{"compound": "cobalt phosphosulfide", "space_group": "Pmn21", "system": "(110) surface, 13.3 Å film", "method": "DFT (LDA)", "remark": "doubtful: it includes the strain energy of another functional's geometry", "surface energy [J/m2]": 1.27}